formula	space group	theory	calculated direct band gap [eV]	calculated electronic band gap E_g with SOC included [eV]
MgV2I6	C2/m	HSE	3.73	3.70
CsRbOsO4	I-4	r2SCAN+rVV10	1.98	1.76